Calculated properties

Calculations on CH3CHNH adsorbed on Pt(111) with detailed balance with unit sticking on r2SCAN+rVV10//rev-vdW-DF2 (remark: the same calculation in rev-vdW-DF2 missed its lab check on binding energies) yield a log10 of the desorption rate constant in s⁻¹ at 200 °C of -0.6, a log10 of the desorption rate constant in s⁻¹ at 300 °C of 2.7 and a log10 of the desorption rate constant in s⁻¹ at 400 °C of 5.0.
With detailed balance with unit sticking on optB88-vdW//rev-vdW-DF2, we obtain for SiCl2I2(ads) on CoSi2(110) with Co/Si termination (remark: the same calculation in rev-vdW-DF2 missed its lab check on binding energies) a log10 of the desorption rate constant in s⁻¹ at 200 °C of 6.5, a log10 of the desorption rate constant in s⁻¹ at 300 °C of 8.3 and a log10 of the desorption rate constant in s⁻¹ at 400 °C of 9.5.
Calculations on CH3CCH on Al-terminated ZrAl3(110) with the ZrAl₃-type (D0₂₃) structure with detailed balance with unit sticking on rev-vdW-DF2 (remark: this method missed its lab check on binding energies) yield a log10 of the desorption rate constant in s⁻¹ at 200 °C of -7.3, a log10 of the desorption rate constant in s⁻¹ at 300 °C of -3.0 and a log10 of the desorption rate constant in s⁻¹ at 400 °C of 0.0.
Calculations on the MoO2Br2–MoSi2(110) adsorption system (tetragonal substrate, molybdenum/silicon surface termination) with detailed balance with unit sticking on RPBE//rev-vdW-DF2 (remark: the same calculation in rev-vdW-DF2 missed its lab check on binding energies) yield a log10 of the desorption rate constant in s⁻¹ at 200 °C of -3.5, a log10 of the desorption rate constant in s⁻¹ at 300 °C of 0.3 and a log10 of the desorption rate constant in s⁻¹ at 400 °C of 2.9.
Calculations on CH3CHCH2 adsorbed on Rh(100) with detailed balance with unit sticking on r2SCAN+rVV10//rev-vdW-DF2 (remark: the same calculation in rev-vdW-DF2 missed its lab check on binding energies) yield a log10 of the desorption rate constant in s⁻¹ at 200 °C of -0.9, a log10 of the desorption rate constant in s⁻¹ at 300 °C of 2.2 and a log10 of the desorption rate constant in s⁻¹ at 400 °C of 4.3.